Calculated properties

DFT (LDA) gives monoclinic Zn₂Ge₃O₈ (C2/m) a mean electron effective mass of 0.26 electron masses.

DFT (r2SCAN) predicts that Zr substituting for Y (20-fold site) in Y3Ag2Al7 (R-3m) (16.7% Zr) has a lattice constant a of 5.516 Å, a lattice constant c of 26.03 Å, a mean distance from the doped site to its 20 nearest neighbours of 3.406 Å and a change in volume per atom of -1.522 %.